Computed values

1. La<sub>3</sub>Rh<sub>2</sub>In<sub>3</sub> (P-62m): PET-OMat-S (machine-learned potential) formation energy -0.65 eV/atom